DFT results

[LDA on r2SCAN+rVV10 geometries] substrate-free Hf0.5Zr0.5O2 film with a thickness of 6 cation layers, cut parallel to the (010) plane of the polar Pca21 crystal, polar axis c, Hf and Zr in alternate planes, 2×1 cell, bare, doped with 1 Si for Hf per 53 Å² cell, dopants in the outermost cation layer (remark: not checked against measurements): solution energy (taking up α-cristobalite and giving off monoclinic HfO2) = -0.287 eV per Si, change on doping in the vacuum-level step (face near the dopants minus far face) = -0.15 eV
[r2SCAN on r2SCAN+rVV10 geometries] a free-standing (001) film of 6 cation layers cut from antipolar orthorhombic (Pbca) ZrO2, indexed on a 10.1 × 5.3 × 5.1 Å cell, bare, doped with 1 Si for Zr per 53 Å² cell, dopants in the middle layers (remark: not checked against measurements): solution energy (taking up α-cristobalite and giving off monoclinic ZrO2) = 2.128 eV per Si, magnitude of the change on doping in the vacuum-level step = 0.26 eV